Calculated properties

| Crystal | Space group | System | Functional | Result | measured |
|---|---|---|---|---|---|
| Mn₅Co₃ | I4/mmm, #139 | - | PBEsol | ρ_calc 9.123 g/cm3; average nearest-neighbor distance ⟨dNN⟩ 2.434 Å; cell length a 4.868 Å; unit cell dimension c 6.935 Å; mean Co-site bond distance (CN = 12) 2.440 Å | - |
| ordered Ge₀.₇₅Sn₀.₂₅ | P4̄m2, #115 | - | r2SCAN | ρ_calc 5.420 g/cm3; average nearest-neighbor distance ⟨dNN⟩ 2.530 Å; cell length a 4.171 Å; unit cell dimension c 5.928 Å; mean Sn-site bond distance (CN = 4) 2.620 Å | - |
| In₂GaBi₃ | Imm2, #44 | - | PBEsol | ρ_calc 7.167 g/cm3; average nearest-neighbor distance ⟨dNN⟩ 2.798 Å; cell length a 4.654 Å; b-axis lattice constant 13.97 Å; unit cell dimension c 6.600 Å; mean Bi-site bond distance (CN = 4) 2.855 Å | - |
| CdHfNSb | P3m1, #156 | - | PBE | ρ_calc 7.041 g/cm3; average nearest-neighbor distance ⟨dNN⟩ 2.273 Å; cell length a 4.171 Å; unit cell dimension c 6.678 Å; d_avg (Hf site to first-shell neighbours) 1.924 Å | - |
| In | Pmmn, #59 | under 1 GPa pressure | PBE | ρ_calc 7.125 g/cm3; average nearest-neighbor distance ⟨dNN⟩ 3.242 Å; minimum distance from In to any other atom 3.242 Å | In (face-centred tetragonal, I4/mmm) at ambient pressure: density 7.3 g/cm³ (293.2 K) |
| AgC12 | P6/mmm | - | rev-vdW-DF2 | ρ_calc 2.732 g/cm3; average nearest-neighbor distance ⟨dNN⟩ 1.575 Å; cell length a 4.263 Å; unit cell dimension c 9.730 Å; mean Ag-site bond distance (CN = 12) 3.425 Å | - |
| ordered Sn₁.₅Ge₁.₅P₄ | R3̄m, #166 | - | PBE | ρ_calc 4.392 g/cm3; average nearest-neighbor distance ⟨dNN⟩ 2.484 Å; cell length a 7.646 Å; unit cell dimension c 18.41 Å; d_avg (P site to first-shell neighbours) 2.566 Å | - |
| ordered Cd₀.₅Hg₀.₅Te | P3m1, #156 | - | PBEsol | ρ_calc 6.887 g/cm3; average nearest-neighbor distance ⟨dNN⟩ 2.810 Å; cell length a 4.590 Å; unit cell dimension c 15.02 Å; mean Te-site bond distance (CN = 4) 2.812 Å | - |
| EuTiO₃ | Pm3̄m, #221 | biaxially strained by -2.4% in the (110) plane | PBEsol | ρ_calc 7.265 g/cm3; average nearest-neighbor distance ⟨dNN⟩ 2.067 Å; shortest bond length from Ti to its first coordination sphere 1.893 Å; maximum first-shell bond length around titanium 1.935 Å; relative change in the (110) interplanar spacing 1.895 % | unstrained EuTiO3 (perovskite type, Pm-3m): density 6.952 g/cm³ (X-ray cell volume) |
| KInS₂ | R3̄m, #166 | - | PBE | ρ_calc 3.669 g/cm3; average nearest-neighbor distance ⟨dNN⟩ 2.815 Å; cell length a 3.941 Å; unit cell dimension c 22.01 Å; mean In-site bond distance (CN = 6) 2.690 Å | a = 3.875, c = 21.794 Å (α-NaFeO2 type, 298 K) |
| PdCo | P3m1, #156 | - | PBE | ρ_calc 10.30 g/cm3; average nearest-neighbor distance ⟨dNN⟩ 2.535 Å; cell length a 2.683 Å; unit cell dimension c 8.552 Å; mean Pd-site bond distance (CN = 12) 2.717 Å | - |
| NaCuH2O2 | Pm | - | PBEsol | ρ_calc 3.542 g/cm3; average nearest-neighbor distance ⟨dNN⟩ 1.361 Å; cell length a 3.053 Å; b-axis lattice constant 3.704 Å; unit cell dimension c 5.211 Å; lattice angle β of the conventional cell 106.5 degrees | - |
| MgAgZnSi | F4̄3m, #216 | - | PBEsol | ρ_calc 5.701 g/cm3; average nearest-neighbor distance ⟨dNN⟩ 2.774 Å; cell length a 6.406 Å; mean Si-site bond distance (CN = 8) 2.774 Å | - |
| beta-AgI | - | - | PBE | ρ_calc 5.353 g/cm3; average nearest-neighbor distance ⟨dNN⟩ 2.870 Å; cell length a 4.685 Å; unit cell dimension c 7.662 Å; mean Ag-site bond distance (CN = 4) 2.871 Å | density 5.67 g/cm³ (β, wurtzite), a = 4.592, c = 7.51 Å (wurtzite) |
| rhombohedral graphite (C) | R-3m | started as R-3m (form 2) | rev-vdW-DF2 | ρ_calc 2.286 g/cm3; average nearest-neighbor distance ⟨dNN⟩ 1.424 Å; cell length a 2.466 Å; unit cell dimension c 9.944 Å; minimum distance from C to any other atom 1.424 Å | a = 2.456, c = 10.044 Å (rhombohedral graphite); C (fcc): density 3.515 g/cm³ |
| SrAg₄AsBi | R3m, #160 | - | PBEsol | ρ_calc 8.692 g/cm3; average nearest-neighbor distance ⟨dNN⟩ 2.823 Å; cell length a 4.634 Å; unit cell dimension c 24.75 Å; mean As-site bond distance (CN = 10) 2.977 Å | - |